Simulation summary

compound & system & method & remark & result \\
\hline
gas-phase reaction SiHMe(OEt)2 + H2O → SiMe(OH)(OEt)2 + H2 & - & r2SCAN-D4//PBE0-D3(BJ) & - & 298 K reaction enthalpy -114.1 kJ/mol \\
ligand-exchange channel of the gas-phase ZrCl$_{4}$ + SiH$_{3}$N(CH$_{3}$)$_{2}$ reaction leading to Zr(N(CH$_{3}$)$_{2}$)Cl$_{3}$ + SiH$_{3}$Cl & - & PW6B95-D3(BJ)//ωB97X-D3(BJ) & not checked against measurements & ΔH$_{r}$(T = 298 K) 17.0 kJ/mol \\
gas-phase reaction B(OiPr)3 + NH3 → B(NH2)(OiPr)2 + iPrOH & - & ωB97M(2)//PBE0-D3(BJ) & not checked against measurements & 298 K reaction enthalpy 41.7 kJ/mol \\
gas-phase reaction SiH2(NHtBu)2 → SiH2(NH2)(NHtBu) + Me2C=CH2 & - & r2SCAN-D4//PBE0-D3(BJ) & not checked against measurements & 298 K reaction enthalpy 62.0 kJ/mol \\
gas-phase reaction Si5H12 + NH3 → Si(SiH3)3(NH2) + SiH4 & - & ωB97M-V//PBE0-D3(BJ) & not checked against measurements & 298 K reaction enthalpy -16.5 kJ/mol; Gibbs free energy of reaction at 298 K and 1 bar -20 kJ/mol; Gibbs free energy of reaction at 500 K and 1 bar -24 kJ/mol; Gibbs free energy of reaction at 700 K and 1 bar -30 kJ/mol \\
gas-phase reaction AlH2(hfac) → Al(hfac) + H2 & hfac: hexafluoroacetylacetonate & ωB97M-V//PBE0-D3(BJ) & not checked against measurements & ΔH$_{r}$(T = 298 K) 126.3 kJ/mol \\
the gas-phase reaction cyclo[C(CH3)(SiI3)CHCHCHCH] → cyclo[C(CH2)CHCHCHCH] + SiHI3 & - & CCSD(T)//PBE0-D3(BJ) & not checked against measurements & ΔH$_{r}$(T = 298 K) 139.5 kJ/mol \\
the gas-phase reaction MoCp2 + SiH3OH → MoH(OSiH3)Cp2 & second reactant: a molecular model of a lone silanol, in its smallest model; surface modeled: silica & PW6B95-D3(BJ)//ωB97X-D3(BJ) & not checked against measurements & ΔH$_{r}$(T = 298 K) -112.5 kJ/mol \\
gas-phase reaction SiBr3I → SiBr3 + I & - & PBE0-D3(BJ) & - & ΔH$_{r}$(T = 298 K) 278.4 kJ/mol; entropy of reaction at 298 K and 1 bar 141 J/(mol K) \\
gas-phase reaction AsH2(SMe) → AsH + MeSH & - & r2SCAN-D4//PBE0-D3(BJ) & not checked against measurements & 298 K reaction enthalpy 173.3 kJ/mol \\
the gas-phase reaction Ca(OEt)2 → CaH(OEt) + MeCHO & - & r2SCAN-D4//PBE0-D3(BJ) & not checked against measurements & 298 K reaction enthalpy 230.8 kJ/mol \\
formation of Zn(CH$_{3}$CH)(C$_{2}$H$_{5}$) and H$_{2}$O from Zn(C$_{2}$H$_{5}$)$_{2}$ and OH via gas-phase abstraction & - & r2SCAN-D4//ωB97X-D3(BJ) & - & ΔH$_{r}$(T = 298 K) -102.0 kJ/mol \\
gas-phase reaction SiCl4 + H2S → SiCl3(SH) + HCl & - & CCSD(T)//PBE0-D3(BJ) & not checked against measurements & 298 K reaction enthalpy 32.3 kJ/mol \\
gas-phase reaction Ag(NEtMe) → AgH + MeN=CHMe & - & PBE0-D3(BJ) & not checked against measurements & 298 K reaction enthalpy 28.3 kJ/mol; entropy of reaction at 298 K and 1 bar 141 J/(mol K) \\
Co(CH2CHCH2)(CO)3 + AlCl3 → CoCl(CO)3 + Al(CH2CHCH2)Cl2 (gas-phase ligand exchange) & - & PBE0-D3(BJ)//ωB97X-D3(BJ) & not checked against measurements & ΔH$_{r}$(T = 298 K) 66.7 kJ/mol \\
gas-phase reaction Ga(tBu)3 + NH3 → Ga(tBu)2(NH2) + isobutane & - & ωB97M(2)//PBE0-D3(BJ) & not checked against measurements & 298 K reaction enthalpy -89.8 kJ/mol \\
formation of SiH(CH$_{2}$)(CH$_{3}$)$_{2}$ and H$_{2}$O from SiH(CH$_{3}$)$_{3}$ and OH via gas-phase abstraction & - & CCSD(T)//ωB97X-D3(BJ) & - & ΔH$_{r}$(T = 298 K) -72.3 kJ/mol \\
gas-phase reaction SiH2I2 + H2O → SiHI2(OH) + H2 & - & r2SCAN-D4//PBE0-D3(BJ) & - & 298 K reaction enthalpy -94.8 kJ/mol \\
gas-phase reaction WO2Br2 → WOBr2 + O & - & PBE0-D3(BJ) & not checked against measurements; a ground state's spin is unsure & ΔH$_{r}$(T = 298 K) 656.8 kJ/mol; entropy of reaction at 298 K and 1 bar 159 J/(mol K) \\
the gas-phase reaction CH3CHCH2 → CH2CH + CH3 & - & PBE0-D3(BJ) & not checked against measurements & ΔH$_{r}$(T = 298 K) 417.9 kJ/mol; entropy of reaction at 298 K and 1 bar 164 J/(mol K) \\
gas-phase reaction SiH2I2 → SiI2 + H2 & - & ωB97M-V//PBE0-D3(BJ) & - & 298 K reaction enthalpy 135.5 kJ/mol; Gibbs free energy of reaction at 298 K and 1 bar 98 kJ/mol; Gibbs free energy of reaction at 500 K and 1 bar 72 kJ/mol; Gibbs free energy of reaction at 700 K and 1 bar 46 kJ/mol \\
vapor-phase ligand metathesis of MoF$_{5}$ with Si$_{2}$H$_{6}$ giving MoHF$_{4}$ and SiH$_{3}$SiH$_{2}$F & - & CCSD(T)//ωB97X-D3(BJ) & not checked against measurements & ΔH$_{r}$(T = 298 K) -34.5 kJ/mol \\
gas-phase reaction WBr5 + NH3 → WBr4(NH2) + HBr & - & CCSD(T)//PBE0-D3(BJ) & not checked against measurements; spin-orbit coupling is treated only roughly & 298 K reaction enthalpy -10.7 kJ/mol \\
gas-phase oxidative-addition pathway from NiCl$_{2}$ + Si$_{2}$H$_{6}$ to Ni(SiH$_{3}$)$_{2}$Cl$_{2}$ & - & ωB97M-V//ωB97X-D3(BJ) & this method missed its lab check on transition metals' reaction enthalpies & ΔH$_{r}$(T = 298 K) -19.7 kJ/mol; ΔG of reaction at 100 °C and 1 bar 35.5 kJ/mol; ΔG of reaction at 200 °C and 1 bar 50.4 kJ/mol; ΔG of reaction at 300 °C and 1 bar 65.1 kJ/mol; ΔG of reaction at 400 °C and 1 bar 79.6 kJ/mol \\
gas-phase reaction SiCl3(CH2CH2CH3) + HOSiH2OSiH2OH → SiCl2(CH2CH2CH3)(OSiH2OSiH2OH) + HCl & second reactant: a molecular model of a pair of neighbouring silanols; surface modeled: silica & PBE0-D3(BJ)//ωB97X-D3(BJ) & not checked against measurements & ΔH$_{r}$(T = 298 K) -39.8 kJ/mol \\
gas-phase reaction InH2(NHMe) → InH3 + HN=CH2 & - & CCSD(T)//PBE0-D3(BJ) & not checked against measurements & 298 K reaction enthalpy 124.4 kJ/mol \\
homogeneous gas-phase protolytic reaction between Ti(CH$_{3}$)Cl$_{3}$ and HCl producing TiCl$_{4}$ and CH$_{4}$ & - & PBE0-D3(BJ)//ωB97X-D3(BJ) & the same calculation in ωB97M-V missed its lab check on transition metals' reaction enthalpies & ΔH$_{r}$(T = 298 K) -156.7 kJ/mol \\
the gas-phase reaction LaMe3 + H2O → LaMe2(OH) + CH4 & - & PBE0-D3(BJ) & not checked against measurements & 298 K reaction enthalpy -191.6 kJ/mol; entropy of reaction at 298 K and 1 bar -5 J/(mol K) \\
gas-phase reaction Al(EtCp)I2 → Al(CH3)I2 + cyclo[C(CH2)CHCHCHCH] & - & ωB97M(2)//PBE0-D3(BJ) & not checked against measurements & ΔH$_{r}$(T = 298 K) 160.1 kJ/mol \\
gas-phase reaction TeH(NHtBu) → Te + tBuNH2 & - & ωB97M(2)//PBE0-D3(BJ) & not checked against measurements; spin-orbit coupling is treated only roughly & 298 K reaction enthalpy 54.9 kJ/mol \\
the gas-phase ligand exchange Ir(EtCp)(cod) + Al(CH3)3 → Ir(CH3)(cod) + Al(EtCp)(CH3)2 & cod: 1,5-cyclooctadiene & PW6B95-D3(BJ)//ωB97X-D3(BJ) & not checked against measurements & ΔH$_{r}$(T = 298 K) 168.8 kJ/mol \\
gas-phase ligand exchange Ni(CH2CHCH2)Cp + Al(CH3)2Cl → NiCpCl + Al(CH2CHCH2)(CH3)2 & - & PBE0-D3(BJ)//ωB97X-D3(BJ) & not checked against measurements & ΔH$_{r}$(T = 298 K) 77.0 kJ/mol \\